Calculated properties

HSE06 hybrid DFT predicts that Pr2Ti2O5S2 [I4/mmm, no. 139] has a ρ_calc of 5.01 g/cm^3 and an energy relative to competing phases of -17 meV/atom.

DFT (PBE) predicts that the BaIr2Sn2 (100) surface [P4/nmm, no. 129] has a surface energy of 0.79 J/m2.